Calculated properties

Task: estimate the HSE06 result for Zr3SnO8 (P1).
Answer: calculated electronic band gap 5.12 eV